DFT results

Q: What does hybrid DFT (HSE06) give for the (10-10) surface of Pb<sub>5</sub>SnS<sub>4</sub>Se<sub>2</sub> (space group P-3m1) (7.3 Å film)?
A: The theoretical band gap is 1.41 eV.

Q: What does PET-OMat-S (machine-learned potential) give for a Ba-on-Lu substitution (site 2 of 3) in YLuO<sub>3</sub> (space group Cm) (1 in 6)?
A: The substitution energy is 4.92 eV.

Task: estimate the HISS+SOC result for the (11-20) surface of Ga<sub>3</sub>Al<sub>2</sub>PSb<sub>4</sub> (space group R3m) (8.5 Å film).
Answer: theoretical smallest direct gap 1.843 eV

Q: What does DFT (r2SCAN) give for neutral Cu on the Ag site in AgCuAl<sub>3</sub> (space group I4mm) (45-atom cell, from the pure elements)?
A: The formation energy is -0.15 eV.